r²SCAN gives monoclinic NbVO$_{5}$ (P2$_{1}$/c) an electron density of states mass of 0.86 m_e, an effective density of conduction states at 300 K of 2e+19 per cm³, a distance to the next conduction band of 0.03 eV, a hole mass of 3.8 m_e, a hole density of states mass of 5.1 m_e and an effective density of valence states at 300 K of 2.9e+20 per cm³.
r2SCAN+rVV10 predicts that triclinic (C$_{4}$H$_{6}$O$_{4}$)(CH$_{4}$N$_{2}$S)$_{2}$ (P-1) has an electron density of states mass of 8.8 m_e, an effective density of conduction states at 300 K of 6.6e+20 per cm³, a distance to the next conduction band of 1.49 eV, a hole mass of 3.3 m_e, a hole density of states mass of 8.0 m_e and an effective density of valence states at 300 K of 5.6e+20 per cm³.
r2SCAN+rVV10 predicts that monoclinic K$_{2}$ThSnS$_{4}$ (P2/m) has an electron density of states mass of 1.3 m_e, an effective density of conduction states at 300 K of 3.6e+19 per cm³, a distance to the next conduction band of 0.46 eV, a hole mass of 0.69 m_e, a hole density of states mass of 1.0 m_e and an effective density of valence states at 300 K of 2.5e+19 per cm³.
r2SCAN+rVV10 predicts that monoclinic NaBaAsS$_{3}$ (P2$_{1}$/c) has an electron density of states mass of 1.0 m_e, an effective density of conduction states at 300 K of 2.6e+19 per cm³, a distance to the next conduction band of 0.11 eV, a hole mass of 3.1 m_e, a hole density of states mass of 2.8 m_e and an effective density of valence states at 300 K of 1.2e+20 per cm³.
r2SCAN+U predicts that rhombohedral PbBi$_{2}$NiO$_{6}$ (R3) has an electron density of states mass of 4.4 m_e, an effective density of conduction states at 300 K of 2.3e+20 per cm³, a distance to the next conduction band of its spin of 0.17 eV, a hole mass of 5.7 m_e, a hole density of states mass of 9.7 m_e and an effective density of valence states at 300 K of 7.6e+20 per cm³.
r2SCAN+rVV10 predicts that orthorhombic Rb$_{2}$CaBrCl$_{3}$ (Immm) has an electron density of states mass of 0.45 m_e, an effective density of conduction states at 300 K of 7.6e+18 per cm³, a distance to the next conduction band of 0.41 eV, a hole mass of 5.7 m_e, a hole density of states mass of 8.2 m_e and an effective density of valence states at 300 K of 5.9e+20 per cm³.
r2SCAN+rVV10 predicts that tetragonal Fr$_{2}$RbH$_{3}$ (I4/mmm) has an electron density of states mass of 1.1 m_e, an effective density of conduction states at 300 K of 3e+19 per cm³, a distance to the next conduction band of 0.27 eV, a hole mass of 0.77 m_e, a hole density of states mass of 1.9 m_e and an effective density of valence states at 300 K of 6.5e+19 per cm³.
r²SCAN predicts that β-BaCu$_{4}$S$_{3}$ has an electron density of states mass of 0.34 m_e, an effective density of conduction states at 300 K of 5e+18 per cm³, a distance to the next conduction band of 1.19 eV, a hole mass of 0.50 m_e, a hole density of states mass of 0.79 m_e and an effective density of valence states at 300 K of 1.8e+19 per cm³.